Computed values

Formula  Symmetry  System  Method  Result
ordered Ta0.2Nb0.8N  Amm2  -  r2SCAN meta-GGA  atomic volume 10.9 Å3/atom
Sr-Pd-In compound Sr2Pd2In  C2/c  ε_[001] = +1.6%, uniaxial  DFT (PBEsol)  density of states within about 0.2 eV of the Fermi energy 0.435 states/eV per atom; E_strain 1.164 meV/atom; uniaxial tensile stress (negative in compression) 0.942 GPa
Co-Cu compound CoCu2  C2/m  -  MACE-MPA-0 (machine-learned potential)  minimum optical phonon frequency ω_min at the Γ point (imaginary modes negative) 128.8 cm-1
VW3CN3  Cm  constrained to the TaW3CN3 lattice  DFT (PBE)  density of states within about 0.2 eV of the Fermi energy 0.718 states/eV per atom
VTeClBr  Imm2  -  PBE+D3(BJ)  ΔHf -0.71 eV atom⁻¹
YInGa2Al2P6  Cm  -  DFT (PBEsol)  P-site bond distance averaged over the first neighbor shell 2.437 Å
bismuth scandium oxide BiScO3  R3c  constrained to the BiFeO3 lattice  DFT (PBE)  mean NN distance 2.094 Å; average of the 6 shortest interatomic distances from the Sc site 2.080 Å
CuZnO2  C2/m  -  DFT (PBE)  calculated band gap 0.00 eV